1. Hg3In4Cl4 (No. 38): r²SCAN+rVV10 effective mass of electrons along the crystallographic a axis 0.15 m0, b-axis electron effective mass 0.38 m0, effective mass of electrons along the crystallographic c axis 1.1 m0
2. NaHgGaF6 (No. 163): DFT-r2SCAN ab-plane effective electron mass 0.62 m0, effective mass of electrons along the crystallographic c axis 0.77 m0
3. ScVCl6 (No. 15): r²SCAN+U+rVV10 b-axis electron effective mass 5.3 m0, effective mass of electrons along the crystallographic a axis 5.5 m0
4. LaSnTe3 (No. 12): r²SCAN+rVV10 electron effective mass at 29° from the normal to the ab plane 0.10 m0, b-axis electron effective mass 0.73 m0, me* at 8° from [10−1] 1.3 m0
5. C17H13BrN4O2 (P-1): r²SCAN+rVV10 electron effective mass in a direction tilted 19 degrees from the c axis 2.4 m0, me* at 18° from [1−10] 7.2 m0, electron effective mass at 16° from the normal to the bc plane 14 m0
6. Na2TbWO4(PO4) (No. 73): DFT-r2SCAN effective mass of electrons along the crystallographic a axis 1.7 m0, b-axis electron effective mass 4.2 m0, effective mass of electrons along the crystallographic c axis 14 m0
7. AgCuS (Pnma): DFT-r2SCAN effective mass of electrons along the crystallographic a axis 0.80 m0, effective mass of electrons along the crystallographic c axis 1.3 m0, b-axis electron effective mass 1.4 m0
8. anatase titania (No. 141): DFT-r2SCAN ab-plane effective electron mass 0.46 m0, effective mass of electrons along the crystallographic c axis 4.3 m0 [experiment: electron mass = 1 m_e (anatase, single crystal), electron mass = 1 m_e (anatase, smallest effective mass, slightly oxygen-deficient)]
9. GdHoCu2O2Se2 (No. 99): DFT-r2SCAN ab-plane effective electron mass 0.25 m0, effective mass of electrons along the crystallographic c axis 0.42 m0
10. HAsO3 (metaarsenic acid) (No. 14): r²SCAN+rVV10 electron effective mass in a direction tilted 6 degrees from the c axis 0.41 m0, b-axis electron effective mass 0.59 m0, electron effective mass at 6° from the normal to the bc plane 0.67 m0
11. K3FeAs2O6 (No. 164): r²SCAN+U ab-plane effective electron mass 4.3 m0
12. RaLa2MnS5 (I4/mcm): r²SCAN+rVV10 ab-plane effective electron mass 0.49 m0, effective mass of electrons along the crystallographic c axis 1.1 m0